Relaxed structures from a DFT study of the reaction O-Zr(NMe2)3* + H2O → O-Zr(NMe2)2(OH)* + HNMe2 (co-reactant's ligand exchange; following O-H* + Zr(NMe2)4 → O-Zr(NMe2)3* + HNMe2; the grafted Zr is bonded to one O and two OH of the surface) on hydroxylated α-Al2O3(0001), with 15.3 bridging OH per nm²

They can include metastable forms, forms that only their symmetry keeps from distorting, and reference structures, such as a clean host or a free molecule. Many lattices were held, and may come from another functional. Learned potentials proposed many of the starting structures, and made any amorphous part.

A slab (49 Al, 6 C, 40 H, 3 N, 85 O and 1 Zr atoms), relaxed in r2SCAN+rVV10 with the first 35 atoms held:
184
Lattice="12.5758 0 0 -6.2879 10.891 0 0 0 25" pbc="T T F"
Al 0.001 0 6
Al 8.085 1.556 6
Al 3.594 3.112 6
Al -0.897 4.668 6
Al 7.187 6.224 6
Al 2.696 7.78 6
Al -1.796 9.335 6
O 11.002 0.59 6.137
O 1.299 1.069 6.137
O 3.871 1.453 6.137
O 6.511 2.146 6.137
O 9.383 2.625 6.137
O -0.621 3.009 6.137
O 2.019 3.702 6.137
O 4.892 4.181 6.137
O 7.464 4.565 6.137
O -2.472 5.258 6.137
O 0.401 5.737 6.137
O 2.972 6.121 6.137
O 5.612 6.814 6.137
O -4.091 7.293 6.137
O -1.519 7.677 6.137
O 1.121 8.369 6.137
O 3.994 8.848 6.137
O 6.565 9.233 6.137
O -3.37 9.925 6.137
O -0.498 10.404 6.137
O 2.074 10.788 6.137
Al 5.39 1.038 7.002
Al 0.899 2.594 7.002
Al 8.984 4.149 7.002
Al 4.492 5.705 7.002
Al 0.001 7.261 7.002
Al -4.49 8.817 7.002
Al 3.594 10.373 7.002
Al 2.695 0.516 7.279
Al 10.779 2.073 7.28
Al 6.292 3.63 7.277
Al 1.797 5.191 7.277
Al -2.695 6.744 7.277
Al 5.39 8.298 7.279
Al 0.899 9.854 7.279
O 4.273 0.071 8.28
O 6.786 0.559 8.277
O 9.6 0.932 8.278
O -0.215 1.624 8.283
O 2.295 2.118 8.283
O 5.107 2.488 8.281
O 7.874 3.175 8.279
O 10.387 3.668 8.283
O 0.617 4.043 8.282
O 3.378 4.731 8.274
O 5.891 5.221 8.274
O 8.706 5.595 8.277
O -1.115 6.291 8.277
O 1.396 6.785 8.275
O 4.21 7.154 8.272
O 6.973 7.844 8.274
O -3.095 8.34 8.272
O -0.287 8.714 8.276
O 2.478 9.403 8.279
O 4.99 9.893 8.276
O -4.777 10.269 8.277
Al 3.597 3.116 9.139
Al -0.898 4.673 9.146
Al 7.192 6.219 9.147
Al 8.089 1.551 9.153
Al 2.698 7.783 9.161
Al -1.802 9.336 9.151
Al 6.284 10.886 9.151
Al 5.388 1.036 9.607
Al 0.899 2.591 9.603
Al 8.989 4.146 9.612
Al 4.502 5.712 9.597
Al -0.007 7.277 9.603
Al -4.499 8.809 9.607
Al 3.588 10.363 9.615
O 2.974 6.337 10.426
O 5.812 6.693 10.445
O 8.358 0.125 10.462
O 11.184 0.472 10.466
O 1.103 0.961 10.468
O 3.851 1.681 10.463
O 6.697 2.033 10.461
O 9.206 2.52 10.472
O -0.598 3.226 10.487
O 2.198 3.61 10.484
O 4.7 4.073 10.463
O 7.468 4.78 10.454
O -2.273 5.136 10.474
O 0.209 5.632 10.451
O 8.305 7.175 10.45
O -1.53 7.899 10.456
O 1.302 8.259 10.459
O 3.799 8.732 10.463
O 6.555 9.445 10.458
O -3.192 9.815 10.451
O -0.695 10.303 10.463
Al 1.803 5.26 11.324
Al 2.679 0.505 11.369
Al 10.789 2.065 11.398
Al 6.3 3.625 11.376
Al -2.696 6.74 11.392
Al 5.38 8.267 11.405
Al 0.895 9.853 11.388
Al 8.067 1.575 11.725
Al 3.587 3.119 11.694
Al -0.883 4.673 11.712
Al 7.181 6.236 11.71
Al -1.834 9.356 11.722
Al 6.241 10.852 11.718
Al 2.661 7.785 11.758
O 5.11 2.637 12.546
O 4.225 7.338 12.516
O -0.289 8.885 12.541
O -4.768 10.452 12.548
O 4.036 0.007 12.611
O 6.932 0.449 12.606
H 4.799 0.611 12.637
O 9.61 1.115 12.572
O -0.434 1.475 12.645
O 2.369 2.068 12.599
O 7.653 3.099 12.623
O -1.979 3.553 12.625
O 6.021 5.111 12.565
H 4.04 5.205 12.606
O 8.716 5.763 12.568
O -1.256 6.214 12.601
O 1.607 6.627 12.628
H -0.516 6.855 12.583
O 6.775 7.75 12.612
O -2.96 8.223 12.575
H 7.541 8.35 12.626
O 2.26 9.329 12.62
O 5.114 9.753 12.594
H 3.038 9.915 12.645
H 0.429 1.906 12.682
H 8.388 3.737 12.662
O 0.701 4.342 12.661
O 3.238 4.642 12.659
H 1.061 3.446 12.764
H 7.31 0.148 13.437
H 6.344 4.867 13.437
H 4.316 7.027 13.437
H 9.769 1.354 13.486
H 2.689 1.803 13.469
H 5.334 2.803 13.462
H -1.608 3.284 13.47
H 8.846 5.998 13.496
H -2.78 7.998 13.499
H -0.161 9.064 13.473
H 5.392 9.424 13.453
H -4.562 10.558 13.476
H -1.835 6.37 14.179
Zr 1.901 5.57 14.375
H 1.214 8.554 14.587
H -0.144 2.438 14.948
H 4.778 4.35 14.881
O -2.482 6.652 14.876
N 3.807 6.198 15.097
H -0.581 4.156 15.172
H 5.86 5.706 15.287
H 2.158 1.742 15.426
N 1.477 3.756 15.38
H 3.304 8.218 15.425
C 0.091 3.357 15.516
C 4.858 5.274 15.464
C 0.693 8.234 15.496
H -0.359 8.581 15.46
H 3.396 2.979 15.749
H -1.998 6.633 15.708
N 0.784 6.798 15.659
H 5.011 7.831 15.688
C 3.98 7.452 15.812
C 2.342 2.731 15.9
H 1.161 8.765 16.342
H 4.82 4.994 16.531
H -0.171 3.154 16.569
H 3.801 7.354 16.896
H 2.197 2.565 16.982
C 0.331 6.431 16.984
H 0.403 5.355 17.142
H -0.717 6.742 17.175
H 0.927 6.929 17.768

A slab (49 Al, 6 C, 40 H, 3 N, 85 O and 1 Zr atoms), relaxed in r2SCAN+rVV10 with the first 35 atoms held:
184
Lattice="12.5758 0 0 -6.2879 10.891 0 0 0 25" pbc="T T F"
Al 0.001 0 6
Al 8.085 1.556 6
Al 3.594 3.112 6
Al -0.897 4.668 6
Al 7.187 6.224 6
Al 2.696 7.78 6
Al -1.796 9.335 6
O 11.002 0.59 6.137
O 1.299 1.069 6.137
O 3.871 1.453 6.137
O 6.511 2.146 6.137
O 9.383 2.625 6.137
O -0.621 3.009 6.137
O 2.019 3.702 6.137
O 4.892 4.181 6.137
O 7.464 4.565 6.137
O -2.472 5.258 6.137
O 0.401 5.737 6.137
O 2.972 6.121 6.137
O 5.612 6.814 6.137
O -4.091 7.293 6.137
O -1.519 7.677 6.137
O 1.121 8.369 6.137
O 3.994 8.848 6.137
O 6.565 9.233 6.137
O -3.37 9.925 6.137
O -0.498 10.404 6.137
O 2.074 10.788 6.137
Al 5.39 1.038 7.002
Al 0.899 2.594 7.002
Al 8.984 4.149 7.002
Al 4.492 5.705 7.002
Al 0.001 7.261 7.002
Al -4.49 8.817 7.002
Al 3.594 10.373 7.002
Al 2.695 0.518 7.277
Al 10.78 2.075 7.279
Al 6.291 3.631 7.277
Al 1.796 5.189 7.279
Al -2.694 6.742 7.278
Al 5.389 8.298 7.28
Al 0.9 9.854 7.278
O 4.276 0.068 8.276
O 6.789 0.558 8.274
O 9.601 0.931 8.277
O -0.213 1.623 8.28
O 2.297 2.117 8.278
O 5.109 2.487 8.277
O 7.872 3.177 8.275
O 10.384 3.67 8.278
O 0.617 4.045 8.283
O 3.376 4.732 8.28
O 5.887 5.224 8.275
O 8.702 5.598 8.275
O -1.114 6.291 8.276
O 1.399 6.785 8.277
O 4.205 7.153 8.28
O 6.97 7.846 8.276
O -3.095 8.339 8.272
O -0.284 8.712 8.277
O 2.48 9.402 8.282
O 4.99 9.893 8.278
O -4.775 10.269 8.276
Al 8.09 1.555 9.146
Al 3.599 3.111 9.142
Al 7.187 6.221 9.147
Al -1.799 9.334 9.146
Al 6.288 10.888 9.148
Al -0.902 4.671 9.159
Al 2.695 7.781 9.165
Al 5.394 1.032 9.602
Al 0.899 2.596 9.602
Al 8.989 4.154 9.609
Al 4.491 5.71 9.607
Al -0.006 7.272 9.601
Al -4.497 8.811 9.605
Al 3.592 10.367 9.613
O 7.462 4.785 10.449
O 0.212 5.641 10.449
O 8.296 7.178 10.45
O 8.363 0.122 10.462
O 11.188 0.482 10.465
O 1.116 0.97 10.465
O 3.866 1.671 10.454
O 6.703 2.03 10.453
O 9.198 2.52 10.459
O -0.607 3.233 10.466
O 2.209 3.584 10.482
O 4.699 4.072 10.465
O -2.274 5.138 10.473
O 2.967 6.331 10.464
O 5.802 6.703 10.453
O -1.532 7.896 10.454
O 1.306 8.254 10.467
O 3.804 8.736 10.47
O 6.565 9.462 10.459
O -3.188 9.814 10.451
O -0.687 10.297 10.458
Al 1.77 5.198 11.343
Al 2.696 0.505 11.362
Al 10.776 2.084 11.375
Al 6.3 3.629 11.365
Al -2.707 6.725 11.385
Al 5.394 8.3 11.392
Al 0.901 9.847 11.38
Al 12.556 0.023 11.717
Al 8.065 1.574 11.715
Al 3.587 3.108 11.704
Al -0.844 4.675 11.747
Al 7.165 6.242 11.714
Al -1.831 9.334 11.711
Al 2.671 7.778 11.76
H 0.318 2.214 12.534
O 5.138 2.633 12.525
O 4.246 7.328 12.537
O -0.284 8.87 12.54
O 6.938 0.441 12.608
H 4.859 0.563 12.607
O 9.609 1.118 12.569
O -0.405 1.567 12.61
O 7.658 3.098 12.616
O -2.02 3.57 12.6
O 6.02 5.109 12.573
O 8.696 5.764 12.563
O -1.289 6.233 12.602
H -0.574 6.899 12.589
O 6.77 7.768 12.615
O -2.97 8.22 12.57
H 7.541 8.362 12.633
O 2.268 9.325 12.625
O 5.145 9.795 12.606
H 3.035 9.924 12.65
O -4.759 10.451 12.557
O -2.21 10.87 12.616
O 2.498 1.99 12.663
H 8.398 3.731 12.651
O 0.677 4.322 12.657
O 3.215 4.632 12.656
H 3.993 5.232 12.651
O 1.634 6.651 12.68
H 7.345 0.132 13.423
H 3.03 1.58 13.356
H 5.416 2.765 13.431
H -1.641 3.257 13.425
H 6.359 4.843 13.432
H 5.507 9.474 13.437
H 9.747 1.399 13.474
H 8.825 5.975 13.496
H 4.407 7.35 13.482
H -2.796 7.988 13.491
H -0.182 9.118 13.46
H -4.593 10.696 13.468
H 1.159 2.773 14.176
Zr 1.665 5.388 14.209
H -1.895 6.304 14.154
H 0.994 8.355 14.622
H 4.433 3.844 14.674
O -2.529 6.511 14.893
N 1.086 3.173 15.116
H -0.914 3.872 15.079
H -0.748 2.097 15.277
H 5.516 5.118 15.283
C 4.544 4.614 15.441
N 3.437 5.537 15.392
C -0.322 3.074 15.538
C 0.47 7.992 15.511
H -0.578 8.348 15.488
H 2.963 2.353 15.589
N 0.581 6.55 15.595
H -1.99 6.501 15.688
C 1.956 2.399 16.006
H 1.582 1.376 16.151
H 4.62 7.078 16.237
H 4.621 4.112 16.423
C 3.655 6.562 16.396
H 2.868 7.316 16.373
H 0.942 8.478 16.383
H -0.387 3.208 16.619
C 0.34 6.092 16.944
H 2.02 2.889 16.981
H 0.632 5.044 17.065
H -0.72 6.17 17.259
H 3.698 6.142 17.418
H 0.919 6.674 17.681

A slab (49 Al, 6 C, 40 H, 3 N, 85 O and 1 Zr atoms), relaxed in r2SCAN+rVV10 with the first 35 atoms held:
184
Lattice="12.5758 0 0 -6.2879 10.891 0 0 0 25" pbc="T T F"
Al 0.001 0 6
Al 8.085 1.556 6
Al 3.594 3.112 6
Al -0.897 4.668 6
Al 7.187 6.224 6
Al 2.696 7.78 6
Al -1.796 9.335 6
O 11.002 0.59 6.137
O 1.299 1.069 6.137
O 3.871 1.453 6.137
O 6.511 2.146 6.137
O 9.383 2.625 6.137
O -0.621 3.009 6.137
O 2.019 3.702 6.137
O 4.892 4.181 6.137
O 7.464 4.565 6.137
O -2.472 5.258 6.137
O 0.401 5.737 6.137
O 2.972 6.121 6.137
O 5.612 6.814 6.137
O -4.091 7.293 6.137
O -1.519 7.677 6.137
O 1.121 8.369 6.137
O 3.994 8.848 6.137
O 6.565 9.233 6.137
O -3.37 9.925 6.137
O -0.498 10.404 6.137
O 2.074 10.788 6.137
Al 5.39 1.038 7.002
Al 0.899 2.594 7.002
Al 8.984 4.149 7.002
Al 4.492 5.705 7.002
Al 0.001 7.261 7.002
Al -4.49 8.817 7.002
Al 3.594 10.373 7.002
Al 2.696 0.519 7.279
Al 10.78 2.074 7.278
Al 6.29 3.631 7.278
Al 1.798 5.189 7.28
Al -2.694 6.743 7.277
Al 5.389 8.299 7.28
Al 0.9 9.853 7.278
O 4.275 0.067 8.279
O 6.787 0.558 8.275
O 9.601 0.931 8.275
O -0.213 1.624 8.28
O 2.297 2.119 8.282
O 5.108 2.489 8.279
O 7.87 3.178 8.276
O 10.382 3.67 8.276
O 0.618 4.044 8.283
O 3.377 4.731 8.283
O 5.887 5.224 8.278
O 8.701 5.599 8.275
O -1.114 6.291 8.273
O 1.399 6.782 8.275
O 4.207 7.152 8.279
O 6.97 7.847 8.278
O -3.095 8.339 8.274
O -0.284 8.711 8.275
O 2.481 9.401 8.275
O 4.993 9.894 8.275
O -4.773 10.269 8.278
Al 0 0 9.149
Al 8.089 1.553 9.147
Al -0.901 4.671 9.147
Al 7.187 6.221 9.145
Al -1.796 9.331 9.147
Al 3.598 3.111 9.153
Al 2.695 7.78 9.159
Al 5.392 1.033 9.605
Al 0.902 2.601 9.609
Al 8.985 4.148 9.606
Al 4.484 5.71 9.609
Al -0.001 7.266 9.603
Al -4.496 8.817 9.604
Al 3.591 10.368 9.607
O 1.312 8.253 10.449
O 8.358 0.12 10.453
O 11.192 0.48 10.461
O 1.118 0.972 10.466
O 3.872 1.679 10.458
O 6.697 2.031 10.459
O 9.192 2.51 10.451
O -0.617 3.232 10.461
O 2.205 3.59 10.496
O 4.698 4.082 10.478
O 7.467 4.789 10.456
O -2.281 5.145 10.46
O 0.208 5.637 10.453
O 2.968 6.329 10.471
O 5.799 6.703 10.459
O 8.297 7.186 10.457
O -1.529 7.892 10.453
O 3.808 8.739 10.456
O 6.567 9.464 10.46
O -3.184 9.809 10.46
O -0.685 10.291 10.458
Al 2.703 0.51 11.361
Al 10.774 2.075 11.371
Al 6.298 3.628 11.372
Al 1.764 5.195 11.402
Al -2.702 6.728 11.375
Al 5.388 8.307 11.383
Al 0.907 9.84 11.374
Al -0.014 0.032 11.72
Al 8.06 1.565 11.719
Al 3.58 3.135 11.724
Al -0.862 4.676 11.713
Al 7.158 6.25 11.708
Al 2.664 7.768 11.741
Al -1.811 9.341 11.714
O 9.612 1.103 12.547
O 5.13 2.653 12.547
O 10.499 3.574 12.537
O 4.237 7.337 12.546
O -0.264 8.852 12.528
O 6.931 0.433 12.597
H 4.872 0.56 12.617
O -0.422 1.566 12.62
H 0.297 2.222 12.604
O 7.665 3.095 12.617
H 8.419 3.712 12.619
O 6.051 5.103 12.596
O 8.692 5.781 12.581
O -1.332 6.21 12.628
H -0.614 6.875 12.629
O 6.77 7.774 12.615
O -2.939 8.219 12.605
H 7.526 8.387 12.634
O 2.283 9.324 12.595
O 5.15 9.796 12.61
H 3.046 9.927 12.605
O -4.757 10.448 12.561
O -2.201 10.872 12.615
O 2.507 1.976 12.651
O 0.635 4.32 12.67
O 3.176 4.647 12.703
H 3.916 5.284 12.66
O 1.611 6.65 12.655
H 3.059 1.565 13.33
H 7.284 0.125 13.436
H 6.473 4.804 13.407
H -2.55 7.963 13.446
H 5.538 9.483 13.432
H 9.826 1.223 13.471
H 5.358 2.836 13.458
H 10.603 3.315 13.454
H 8.79 6.148 13.461
H 4.351 7.561 13.471
H -0.051 8.938 13.459
H -4.595 10.712 13.467
H -0.376 4.084 14.034
H 1.664 2.824 14.227
H -1.184 5.327 14.342
Zr 1.431 5.592 14.335
H 4.798 5.794 14.378
H 1.783 8.481 14.736
H 3.856 3.492 14.815
O -0.675 4.627 14.812
N 1.798 3.258 15.146
H 0.256 9.205 15.294
C 4.519 6.007 15.408
N 0.33 7.085 15.382
C 3.193 3.008 15.53
C 0.978 8.377 15.467
H 3.411 1.928 15.572
N 3.09 6.018 15.594
H 4.972 6.98 15.684
H -0.117 2.588 15.751
H -1.577 7.814 15.968
C 0.906 2.61 16.119
H 5.021 5.257 16.052
H 1.229 1.58 16.325
C -0.801 7.086 16.28
H -1.269 6.105 16.365
H 3.384 3.434 16.516
H 1.394 8.569 16.472
C 2.819 6.194 17.009
H 0.922 3.169 17.059
H 1.744 6.22 17.212
H -0.506 7.394 17.301
H 3.257 7.131 17.395
H 3.26 5.38 17.616

A slab (49 Al, 6 C, 40 H, 3 N, 85 O and 1 Zr atoms), relaxed in r2SCAN+rVV10 with the first 35 atoms held:
184
Lattice="12.5758 0 0 -6.2879 10.891 0 0 0 25" pbc="T T F"
Al 0.001 0 6
Al 8.085 1.556 6
Al 3.594 3.112 6
Al -0.897 4.668 6
Al 7.187 6.224 6
Al 2.696 7.78 6
Al -1.796 9.335 6
O 11.002 0.59 6.137
O 1.299 1.069 6.137
O 3.871 1.453 6.137
O 6.511 2.146 6.137
O 9.383 2.625 6.137
O -0.621 3.009 6.137
O 2.019 3.702 6.137
O 4.892 4.181 6.137
O 7.464 4.565 6.137
O -2.472 5.258 6.137
O 0.401 5.737 6.137
O 2.972 6.121 6.137
O 5.612 6.814 6.137
O -4.091 7.293 6.137
O -1.519 7.677 6.137
O 1.121 8.369 6.137
O 3.994 8.848 6.137
O 6.565 9.233 6.137
O -3.37 9.925 6.137
O -0.498 10.404 6.137
O 2.074 10.788 6.137
Al 5.39 1.038 7.002
Al 0.899 2.594 7.002
Al 8.984 4.149 7.002
Al 4.492 5.705 7.002
Al 0.001 7.261 7.002
Al -4.49 8.817 7.002
Al 3.594 10.373 7.002
Al 2.696 0.519 7.281
Al 10.78 2.073 7.278
Al 6.289 3.63 7.28
Al 1.798 5.188 7.278
Al -2.695 6.743 7.277
Al 5.39 8.299 7.279
Al 0.898 9.854 7.279
O 4.276 0.066 8.283
O 6.787 0.558 8.277
O 9.599 0.933 8.277
O -0.213 1.622 8.277
O 2.297 2.119 8.282
O 5.107 2.488 8.279
O 7.869 3.178 8.28
O 10.378 3.671 8.27
O 0.62 4.044 8.277
O 3.377 4.732 8.283
O 5.888 5.226 8.279
O 8.698 5.6 8.276
O -1.113 6.289 8.273
O 1.4 6.78 8.272
O 4.208 7.153 8.277
O 6.969 7.847 8.28
O -3.095 8.339 8.276
O -0.285 8.71 8.276
O 2.481 9.404 8.272
O 4.993 9.896 8.274
O -4.772 10.269 8.279
Al 0.001 0.001 9.149
Al -0.899 4.665 9.131
Al 7.187 6.224 9.149
Al 2.695 7.783 9.144
Al 8.086 1.552 9.154
Al 3.598 3.11 9.154
Al -1.796 9.331 9.158
Al 5.391 1.032 9.611
Al 0.9 2.598 9.61
Al 8.977 4.147 9.604
Al 4.487 5.707 9.607
Al 0 7.264 9.603
Al -4.491 8.821 9.608
Al 3.591 10.374 9.607
O -0.635 3.227 10.438
O 1.314 8.258 10.441
O 3.813 8.742 10.449
O 8.361 0.122 10.459
O 11.19 0.477 10.463
O 1.119 0.971 10.468
O 3.869 1.679 10.463
O 6.698 2.034 10.46
O 9.195 2.519 10.463
O 2.202 3.592 10.493
O 4.703 4.078 10.471
O 7.462 4.792 10.46
O -2.292 5.146 10.452
O 0.213 5.63 10.456
O 2.973 6.339 10.467
O 5.793 6.701 10.469
O 8.294 7.188 10.46
O -1.529 7.89 10.452
O 6.568 9.463 10.46
O -3.182 9.808 10.47
O -0.685 10.289 10.468
Al 2.705 0.511 11.377
Al 10.776 2.07 11.384
Al 6.298 3.628 11.379
Al 1.788 5.201 11.412
Al -2.703 6.74 11.374
Al 5.392 8.305 11.378
Al 0.903 9.846 11.392
Al -0.015 0.028 11.718
Al 8.063 1.569 11.726
Al 3.582 3.132 11.723
Al -0.919 4.669 11.673
Al 7.162 6.247 11.718
Al 2.668 7.785 11.701
Al -1.795 9.342 11.739
H -0.575 6.853 12.523
O -0.25 8.882 12.547
O 6.929 0.445 12.589
H 4.867 0.564 12.631
O 9.609 1.101 12.562
O -0.424 1.549 12.619
H 0.31 2.188 12.644
O 5.13 2.659 12.551
O 7.665 3.1 12.622
O -2.046 3.567 12.594
H 8.426 3.708 12.646
O 0.608 4.193 12.555
O 3.195 4.673 12.648
O 6.044 5.112 12.613
H 3.961 5.277 12.619
O 8.706 5.774 12.568
O -1.305 6.21 12.597
O 1.596 6.657 12.635
O 4.215 7.352 12.573
O 6.768 7.771 12.618
O -2.934 8.216 12.609
H 7.524 8.385 12.641
O 2.285 9.314 12.597
O 5.155 9.784 12.612
H 3.033 9.935 12.627
O -4.76 10.451 12.567
O -2.208 10.878 12.621
O 2.498 1.999 12.671
H 7.232 0.123 13.443
H 3.016 1.594 13.377
H -1.674 3.306 13.442
H 6.46 4.807 13.425
H 4.318 7.756 13.438
H 0.083 8.662 13.441
H 5.571 9.493 13.43
H 9.787 1.334 13.474
H 5.341 2.839 13.466
H 0.446 4.443 13.491
H 8.85 6.066 13.469
H -2.562 7.972 13.461
H -4.619 10.737 13.47
H 2.149 3.506 14.304
H -0.747 5.697 14.397
Zr 1.73 6.292 14.582
H 5.197 6.602 14.643
H 4.335 4.233 14.845
O -0.027 5.302 14.922
N 2.296 3.916 15.23
N 0.675 8.044 15.23
H 2.423 9.228 15.219
H 0.907 10.152 15.257
H -1.204 9.017 15.374
H 3.966 2.632 15.562
C 3.708 3.704 15.563
H -1.252 7.242 15.554
C 1.409 9.235 15.622
C 4.846 6.833 15.652
N 3.41 6.734 15.763
C -0.667 8.137 15.776
H 0.4 3.274 15.869
H 5.214 7.841 15.92
C 1.439 3.195 16.182
H 1.73 2.138 16.255
H 5.357 6.132 16.337
H 3.912 4.1 16.559
H 1.465 9.339 16.72
H -0.659 8.254 16.874
H 1.537 3.646 17.173
C 3.009 6.81 17.155
H 1.916 6.736 17.26
H 3.304 7.766 17.619
H 3.458 6.007 17.767

A slab (49 Al, 6 C, 40 H, 3 N, 85 O and 1 Zr atoms), relaxed in r2SCAN+rVV10 with the first 35 atoms held:
184
Lattice="12.5758 0 0 -6.2879 10.891 0 0 0 25" pbc="T T F"
Al 0.001 0 6
Al 8.085 1.556 6
Al 3.594 3.112 6
Al -0.897 4.668 6
Al 7.187 6.224 6
Al 2.696 7.78 6
Al -1.796 9.335 6
O 11.002 0.59 6.137
O 1.299 1.069 6.137
O 3.871 1.453 6.137
O 6.511 2.146 6.137
O 9.383 2.625 6.137
O -0.621 3.009 6.137
O 2.019 3.702 6.137
O 4.892 4.181 6.137
O 7.464 4.565 6.137
O -2.472 5.258 6.137
O 0.401 5.737 6.137
O 2.972 6.121 6.137
O 5.612 6.814 6.137
O -4.091 7.293 6.137
O -1.519 7.677 6.137
O 1.121 8.369 6.137
O 3.994 8.848 6.137
O 6.565 9.233 6.137
O -3.37 9.925 6.137
O -0.498 10.404 6.137
O 2.074 10.788 6.137
Al 5.39 1.038 7.002
Al 0.899 2.594 7.002
Al 8.984 4.149 7.002
Al 4.492 5.705 7.002
Al 0.001 7.261 7.002
Al -4.49 8.817 7.002
Al 3.594 10.373 7.002
Al 2.695 0.516 7.279
Al 10.779 2.073 7.28
Al 6.292 3.63 7.276
Al 1.798 5.191 7.277
Al -2.694 6.744 7.279
Al 5.39 8.298 7.278
Al 0.899 9.854 7.279
O 4.273 0.071 8.281
O 6.786 0.559 8.277
O 9.599 0.932 8.277
O -0.215 1.625 8.283
O 2.295 2.119 8.284
O 5.107 2.487 8.28
O 7.874 3.174 8.278
O 10.388 3.667 8.284
O 0.617 4.043 8.284
O 3.377 4.731 8.274
O 5.891 5.222 8.272
O 8.707 5.595 8.276
O -1.113 6.291 8.279
O 1.396 6.784 8.275
O 4.21 7.154 8.27
O 6.974 7.844 8.273
O -3.094 8.34 8.273
O -0.287 8.714 8.276
O 2.478 9.403 8.277
O 4.99 9.893 8.273
O -4.777 10.269 8.277
Al 3.598 3.117 9.139
Al 7.193 6.219 9.146
Al 6.283 10.886 9.148
Al 8.088 1.552 9.151
Al -0.897 4.672 9.151
Al 2.698 7.783 9.158
Al -1.8 9.335 9.153
Al 5.387 1.035 9.608
Al 0.9 2.59 9.603
Al 8.991 4.147 9.612
Al 4.503 5.714 9.594
Al -0.006 7.275 9.605
Al -4.498 8.808 9.607
Al 3.586 10.363 9.613
O 7.468 4.779 10.45
O 2.973 6.34 10.421
O 5.813 6.693 10.443
O 8.305 7.175 10.448
O 8.357 0.125 10.462
O 11.182 0.471 10.46
O 1.104 0.962 10.468
O 3.851 1.684 10.468
O 6.695 2.034 10.461
O 9.207 2.52 10.471
O -0.594 3.226 10.494
O 2.197 3.611 10.487
O 4.701 4.074 10.459
O -2.268 5.135 10.475
O 0.214 5.629 10.459
O -1.529 7.898 10.458
O 1.302 8.26 10.459
O 3.799 8.734 10.458
O 6.555 9.444 10.457
O -3.192 9.816 10.453
O -0.695 10.301 10.464
Al 1.812 5.262 11.328
Al 2.679 0.506 11.371
Al 10.787 2.063 11.395
Al 6.3 3.626 11.375
Al -2.694 6.737 11.393
Al 5.378 8.264 11.405
Al 0.894 9.853 11.389
Al 8.066 1.576 11.724
Al 3.589 3.128 11.694
Al -0.873 4.672 11.722
Al 7.182 6.237 11.707
Al -1.834 9.357 11.725
Al 6.239 10.847 11.713
Al 2.661 7.787 11.752
O 4.222 7.334 12.508
O -0.289 8.885 12.543
O 4.034 0.01 12.613
O 6.929 0.45 12.602
H 4.796 0.615 12.643
O 9.608 1.115 12.572
O -0.44 1.474 12.63
H 0.423 1.907 12.64
O 2.367 2.08 12.602
O 5.105 2.644 12.555
O 7.654 3.1 12.621
O -1.984 3.557 12.623
O 3.236 4.661 12.644
O 6.023 5.111 12.56
H 4.032 5.231 12.586
O 8.715 5.76 12.561
O -1.256 6.212 12.607
O 1.6 6.628 12.623
H -0.518 6.854 12.593
O 6.774 7.751 12.611
O -2.961 8.222 12.572
H 7.54 8.351 12.626
O 2.26 9.328 12.622
O 5.111 9.751 12.592
H 3.037 9.914 12.647
O -4.772 10.457 12.551
H 1.095 3.437 12.743
H 8.387 3.741 12.655
O 0.712 4.331 12.7
H 7.295 0.155 13.44
H 6.344 4.869 13.433
H 4.286 7.038 13.443
H 9.767 1.353 13.486
H 2.677 1.831 13.48
H 5.307 2.853 13.467
H -1.647 3.304 13.486
H 8.853 5.988 13.491
H -2.798 7.996 13.499
H -0.152 9.053 13.476
H 5.387 9.421 13.451
H -4.582 10.585 13.48
H -1.858 6.355 14.2
Zr 1.892 5.616 14.383
H 0.155 2.613 14.536
H 1.242 8.589 14.646
O -2.549 6.63 14.854
H 4.744 4.441 14.976
N 3.812 6.325 15.062
H 5.868 5.82 15.166
C 0.774 2.655 15.43
C 4.876 5.422 15.448
H 3.285 8.343 15.366
H -0.366 8.629 15.449
H 1.386 1.73 15.451
N 1.57 3.851 15.479
C 0.675 8.254 15.522
N 0.71 6.812 15.639
H 5.003 7.987 15.6
H -2.145 6.548 15.723
C 3.981 7.593 15.749
H 0.103 2.582 16.304
H 1.117 8.749 16.404
H 4.911 5.254 16.539
C 2.265 3.914 16.756
H 3.829 7.51 16.84
H 3.031 3.126 16.852
H 2.763 4.88 16.895
H -0.066 5.327 16.91
C 0.097 6.407 16.886
H -0.875 6.911 17.047
H 1.565 3.788 17.599
H 0.707 6.683 17.764
